crystal  space group  system  theory  ρ × λ parallel to the c axis [10⁻¹⁶ Ω m²]
hexagonal YAgGe  P6₃mc, No. 186  -  PBEsol  126.0
rhombohedral Sr₂PtCu₃  R3̄m, No. 166  -  r2SCAN  16.93
tetragonal IrAuSn₄  P4/mmm, No. 123  -  PBEsol  13.41
rhombohedral Sr₂Cu₃Ge  R3̄m, No. 166  -  r2SCAN  10.11
tetragonal ordered Ba₀.₅Sr₁.₅Zn  P4mm, No. 99  -  r2SCAN  32.58
trigonal CaCu₂P₂  P3̄m1, No. 164  -  r2SCAN  24.25
tetragonal MgYLa₂O  P4/mmm, No. 123  -  r2SCAN  14.71
rhombohedral Sr₂IrGa  R3m, No. 160  -  r2SCAN  30.11
tetragonal MoAu₃Zn₂  P4/mmm, No. 123  at the lattice parameters of MoRh₃Zn₂  r2SCAN  12.84
rhombohedral BaCuAs₂  R3̄m, No. 166  -  PBEsol  23.01
trigonal Cu₂Zn₃  P3̄m1, No. 164  -  r2SCAN  7.606
hexagonal Pd₂Te  P6₃/mmc, No. 194  -  r2SCAN  8.201